Calculated properties

Crystal  Space group  Theory  avg. interlayer spacing [Å]
Hf3SnSe2S6  C2/m  r²SCAN+D3(BJ)  6.021
monoclinic GeS3Se3Sn2  Cm  r²SCAN+rVV10  6.063
monoclinic HfNbS4  P2/m  PBE+D3(BJ)  5.725
Ga4Te2SeS  Pm  PBE+D3(BJ)  8.107
monoclinic ordered Sb2Se1.5Te1.5  Pm  PBE+D3(BJ)  9.672
monoclinic S4TaW  Cm  PBE+D3(BJ)  5.916
SbNbSe4  P2/m  PBE+D3(BJ)  5.810
monoclinic MoReSe4  Cm  PBE+D3(BJ)  6.386